Computed values

r2SCAN+D3(BJ) run on monoclinic C₄H₂N₂O₄ (P2₁/c), pressure: 6 GPa (remark: without LO-TO splitting) finished: top zone-centre optical mode = 3197 cm-1
Stillinger-Weber (force field) run on trigonal Cd₄S₂SeTe (P3m1), [0001] axis strained by -3%, remaining dimensions unchanged (remark: without LO-TO splitting) finished: top zone-centre optical mode = 370 cm-1
SevenNet-l3i5 (machine-learned potential) run on tetragonal PbCo₂Ce₂GeH₂ (P4mm) (remark: without LO-TO splitting) finished: top zone-centre optical mode = 906 cm-1
MACE-MPA-0 (machine-learned potential) run on tetragonal Ga₂CdCoSr (P4/mmm) (remark: without LO-TO splitting) finished: top zone-centre optical mode = 292 cm-1
SevenNet-0 (machine-learned potential) run on cubic ZnKRbSe (F4̄3m) (remark: without LO-TO splitting) finished: top zone-centre optical mode = 96 cm-1
PBEsol run on cubic Ni₂SiGe (Fm3̄m) (remark: without LO-TO splitting) finished: top zone-centre optical mode = 229 cm-1
GFN1-xTB (tight binding) run on trigonal Al₂GaP₃ (P3m1) (remark: without LO-TO splitting) finished: top zone-centre optical mode = 390 cm-1
PET-OMat-S (machine-learned potential) run on RuCo2NiGe2 (P3m1) (remark: without LO-TO splitting) finished: top zone-centre optical mode = 269 cm-1